DFT results

Q: What does LDA give for the (110) facet of Ni2Co2GeSi3 [Fmm2, No. 42] (8.8 Å thin film)?
A: The density of states within about 0.2 eV of the Fermi level is 0.617 states/eV per atom and the largest spin moment on one atom is 0.000 μB.

Task: estimate the PBEsol result for GaZnMn4C2 [P-6m2, No. 187].
Answer: density of states within about 0.2 eV of the Fermi level 0.572 states/eV per atom, spin polarisation near the Fermi level -22.69 %, shear modulus (Hill average) 97.62 GPa, Young's modulus (Hill average) 248.1 GPa, elastic constant C11 304.9 GPa and elastic constant C12 115.9 GPa

Q: What does r2SCAN give for the (010) facet of PdTa5 [Cmmm, No. 65] (20.2 Å thin film)?
A: The density of states within about 0.2 eV of the Fermi level is 0.972 states/eV per atom.

Q: What does HSE06 give for a (100)-oriented slab of Au8Pd2Y (around 7 Å in thickness, indices relative to the ordered structure's axes, outermost Au exchanged for Cu) (remark: doubtful)?
A: The density of states within about 0.2 eV of the Fermi level is 0.324 states/eV per atom.

Task: estimate the vdW-DF2 result for Ni2Pd [P-3m1, No. 164].
Answer: density of states within about 0.2 eV of the Fermi level 1.604 states/eV per atom, spin polarisation near the Fermi level -67.18 % and largest spin moment on one atom 0.681 μB

Task: estimate the HSE06 result for the (101) facet of Ga3VNb4 [I4/mcm, No. 140] (11.1 Å thin film).
Answer: density of states within about 0.2 eV of the Fermi level 0.619 states/eV per atom

Q: What does r2SCAN give for a (10-10) film of Ti6CuTe2 (about 12 Å thick (on the ordered crystal's own axes)) (remark: doubtful: the cells may be in different spin or electronic states, so their differences needn't come from the stated change)?
A: The density of states within about 0.2 eV of the Fermi level is 1.334 states/eV per atom.

Task: estimate the r2SCAN result for the (001) facet of Mo4Ta3 [I4/mmm, No. 139] (11.2 Å thin film).
Answer: density of states within about 0.2 eV of the Fermi level 1.530 states/eV per atom

Task: estimate the LDA result for the (110) facet of NiMgN [P4/mmm, No. 123] (8.8 Å thin film).
Answer: density of states within about 0.2 eV of the Fermi level 0.604 states/eV per atom, spin polarisation near the Fermi level -3.11 % and largest spin moment on one atom 0.173 μB

Task: estimate the r2SCAN result for ZrY2Mg6 [P6/mmm, No. 191].
Answer: density of states within about 0.2 eV of the Fermi level 0.879 states/eV per atom

Q: What does rVV10 give for an isolated sheet of MoNbSe3Te [Pmn2_1, No. 31] (2-layer slab)?
A: The density of states within about 0.2 eV of the Fermi level is 0.885 states/eV per atom.

Q: What does LDA give for the (100) surface of MoNi4 [I4/m] (8.5 Å film)?
A: The density of states within about 0.2 eV of the Fermi level is 1.054 states/eV per atom.

Task: estimate the PBEsol result for LaCuAlSi2 [I-4m2].
Answer: density of states within about 0.2 eV of the Fermi level 0.422 states/eV per atom, shear modulus (Hill average) 47.24 GPa, Young's modulus (Hill average) 122.7 GPa, elastic constant C11 179.1 GPa, elastic constant C12 54.64 GPa and elastic constant C13 75.78 GPa

Q: What does HSE06 give for the (11-20) surface of Ti2InN [R3m] (4.6 Å film)?
A: The density of states within about 0.2 eV of the Fermi level is 0.267 states/eV per atom.

Task: estimate the PBEsol result for the (100) facet of Co2HoSi2 [I4/mmm, No. 139] (3.8 Å thin film).
Answer: density of states within about 0.2 eV of the Fermi level 1.623 states/eV per atom, spin polarisation near the Fermi level -48.82 % and largest spin moment on one atom 3.567 μB

Q: What does HSE06 give for a (110) film of TiV5 (about 14 Å thick ({211} on the underlying cubic axes), with Cr for the outermost V)?
A: The density of states within about 0.2 eV of the Fermi level is 0.969 states/eV per atom.

Task: estimate the PBEsol result for the (010) facet of Y2CaTe3 [Immm, No. 71] (6.1 Å thin film).
Answer: density of states within about 0.2 eV of the Fermi level 0.720 states/eV per atom

Q: What does HSE06 give for the (010) surface of TaNb2Mo3 [Amm2] (9.6 Å film)?
A: The density of states within about 0.2 eV of the Fermi level is 0.744 states/eV per atom.

Task: estimate the PBEsol result for the (10-10) facet of Mo2W4Ta3 [P-3m1, No. 164] (7.8 Å thin film).
Answer: density of states within about 0.2 eV of the Fermi level 0.927 states/eV per atom

Task: estimate the HSE12s result for the (100) facet of Zn4Rh2Mg3 [C2/m, No. 12] (16.6 Å thin film).
Answer: density of states within about 0.2 eV of the Fermi level 0.272 states/eV per atom

Q: What does PBEsol give for the (100) facet of Mn2CaNP [Cmcm, No. 63] (3.6 Å thin film)?
A: The density of states within about 0.2 eV of the Fermi level is 0.628 states/eV per atom, the spin polarisation near the Fermi level is 1.07 % and the largest spin moment on one atom is 1.690 μB.

Task: estimate the r2SCAN result for the (001) facet of Al6CuRh5 [Immm, No. 71] (12.8 Å thin film).
Answer: density of states within about 0.2 eV of the Fermi level 0.356 states/eV per atom

Q: What does HSE06 give for a (100) film of Ba3Pd7In2 (about 14 Å thick (on the ordered crystal's own axes), with Mg for the outermost In) (remark: doubtful: a label or description may not fit the structure that was computed)?
A: The density of states within about 0.2 eV of the Fermi level is 0.317 states/eV per atom.

Task: estimate the PBEsol result for a (100)-oriented slab of NiTiBaAs2 (t ≈ 12 Å, outermost Ti atoms replaced with Ta).
Answer: density of states within about 0.2 eV of the Fermi level 0.467 states/eV per atom, spin polarisation near the Fermi level -0.75 % and largest spin moment on one atom 0.424 μB

Q: What does r2SCAN give for the (10-10) facet of NiAs-type PdTe (14.4 Å thin film)?
A: The density of states within about 0.2 eV of the Fermi level is 0.462 states/eV per atom.

Task: estimate the r2SCAN+SOC result for Ga5Ba [P6/mmm, No. 191].
Answer: density of states within about 0.2 eV of the Fermi level 0.447 states/eV per atom

Q: What does HSE06 give for the (010) facet of RhSc3 [Pnma, No. 62] (8.4 Å thin film)?
A: The density of states within about 0.2 eV of the Fermi level is 0.893 states/eV per atom.

Task: estimate the HSE06 result for the (10-11) facet of Sn3Pt2 [R-3c, No. 167] (8.3 Å thin film) (remark: doubtful).
Answer: density of states within about 0.2 eV of the Fermi level 0.394 states/eV per atom

Task: estimate the r2SCAN+SOC result for the (11-20) facet of InAg2Au3 [P-6m2, No. 187] (8.9 Å thin film).
Answer: density of states within about 0.2 eV of the Fermi level 0.321 states/eV per atom

Q: What does PBEsol give for the (001) facet of Ni2V3 [I4/mmm, No. 139] (9.5 Å thin film)?
A: The density of states within about 0.2 eV of the Fermi level is 1.306 states/eV per atom.

Q: What does optPBE-vdW give for the (10-10) facet of SnZnRh4Sc2 [R-3m, No. 166] (6.4 Å thin film)?
A: The density of states within about 0.2 eV of the Fermi level is 0.495 states/eV per atom.

Task: estimate the PBEsol result for a (0001) film of Ti2W3 (about 9 Å thick ({111} on the underlying cubic axes)).
Answer: density of states within about 0.2 eV of the Fermi level 1.276 states/eV per atom